Calculations on the reaction MoOCl4(g) + 2 CH3OH(g) → Mo(s) + 2 HCHO(g) + 1/2 O2(g) + 4 HCl(g) with RPBE//rev-vdW-DF2 (remark: this method missed its lab check, putting depositions too far uphill) yield a reaction energy (electronic) of 5.20 eV, a reaction free energy at 200 °C with each gas at 1 bar of 2.41 eV, a reaction free energy at 300 °C with each gas at 1 bar of 1.94 eV and a reaction free energy at 400 °C with each gas at 1 bar of 1.47 eV.